In the lab, Li2SO4 (P21/c) shows a formation enthalpy of -1436.4 kJ/mol (298.15 K, solution calorimetry). Calculations on beta-lithium sulphate with r2SCAN+D4 (remark: doubtful: it includes the strain energy of another functional's geometry) yield an energy of formation of -2.12 eV per atom.
Calculations on ordered Cd2.5Zn0.5PBi (Cmmm) with GGA-PBEsol yield an energy of formation of 0.13 eV per atom.
Calculations on the (11-20) surface of ordered Sc0.5In0.25Al0.25N (P3m1) (8.7 Å film) with HSEsol yield an ionization potential of 5.11 eV.
With r²SCAN, we obtain for Cu3Sn (P63/mmc) a lattice constant a of 5.522 Å and a lattice constant c of 4.255 Å.
With r2SCAN+D3(BJ), we obtain for the (10-11) surface of Cu2Al3 (R-3m) (7.3 Å film) (remark: doubtful: it includes the strain energy of another functional's geometry) a surface energy of 1.45 J/m².
Calculations on the (11-20) surface of InBNSb (R3m) (7.2 Å film) with r²SCAN yield a surface energy of 0.55 J/m².
Calculations on the (001) surface of tetragonal lanthanum carbide (I4/mmm) (16.3 Å film) with r²SCAN yield a surface energy of 0.92 J/m².
Calculations on Ge2Si (F222) (under -1% of biaxial strain in the (110) plane ({100} on the underlying cubic axes)) with GGA-PBEsol yield a lattice constant a of 5.551 Å, a lattice constant b of 5.650 Å and a lattice constant c of 16.58 Å.
Calculations on ordered TiAl0.5Ga0.5O3 (R3) with SCAN (remark: doubtful: it includes the strain energy of another functional's geometry) yield an energy of mixing from TiAlO3 and TiGaO3 in the R3c structure of 2.377 meV/atom.
With PBE+SOC, we obtain for SnPbSi4Ge6 (P1) (remark: doubtful: it includes the strain energy of another functional's geometry) an energy of formation of 0.12 eV per atom.
Calculations on the (11-20) surface of InGaAlP3 (P3m1) (4.0 Å film) with DFT-LDA yield an ionization potential of 5.85 eV.
Calculations on ordered W0.75Mo0.25S1.5Te0.5 (Pm) with r2SCAN+D3(BJ) yield a volume of 20.0 Å³ per atom.